First-principles data

## Sr2AuCuP2 [P-6m2]
r2SCAN results
incompressibility: 71 GPa

## La2YIn3S6 [C2/m], (010) biaxial strain, ε = +1.5%
PBEsol results
V/N: 27.1 Å^3/atom

## MgCo4In3 [P4/mmm]
PBEsol+SOC results
density of electronic states g(E) within roughly 0.2 eV on either side of the Fermi level: 0.483 states/eV per atom

## Mn4Co8SnPb3 [Pm-3m]
MACE-MPA-0 (machine-learned potential) results
V/N: 14.2 Å^3/atom